With optB88-vdW, we obtain for a trigonal S2 Te1 Zn3(11-20) slab (space group P3m1) (5.9 Å thick film) an electron affinity (EA) of 3.57 eV. With r2SCAN, we obtain for a neutral B antisite on the P site in trigonal B1 Ga3 N3 P1 (space group P3m1) (32 atoms/cell) a mean outward NN displacement Δr around the defect of -0.054 angstrom and a maximum atomic displacement in the host lattice of 0.201 angstrom. With r2SCAN, we obtain for a neutral Ca antisite on the Pd site (site 2 of 3) in tetragonal Ca2 In1 Pd4 Sb3 (space group P-4m2) (30-atom cell, chemical potentials of the pure elements) a formation energy of 0.28 eV. With PBEsol, we obtain for a neutral Ga vacancy (5-fold site) in tetragonal Cu1 Ga3 La2 Zn4 (space group P-4m2) (30 atoms/cell) a density of electronic states g(E) within roughly 0.4 eV on either side of the Fermi level of 0.533 states/eV per atom. Calculations on cubic Ce3 In4 La1 Pt16 (space group P-43m) with MACE-MPA-0 (machine-learned potential) yield a K<sub>0</sub> of 156 GPa. With HSE06, we obtain for Nb substituting for W (next to 1 Ge and 9 Si) in W3MoGeSi7 (space group Imm2) (1 in 9) (remark: doubtful: it includes the strain energy of another functional's geometry) a substitutional energy of -0.48 eV. Calculations on a neutral Cl vacancy in a sheet of Al1 Cl1 O1 (24 atoms/cell) with HSE06 (remark: doubtful) yield a valence band maximum below the vacuum level of 6.40 eV. When Cs1 K2 Sb1 (cubic, Fm-3m) is measured, the band gap is 1.0 eV (p-type photocathode). Calculations on As on the Sb site in cubic Cs1 K2 Sb1 (space group Fm-3m) (1 in every 8 substituted) with SOGGA yield a calculated max. energy gap near E<sub>F</sub> of 1.042 eV and a calculated occupied-unoccupied gap of 1.042 eV.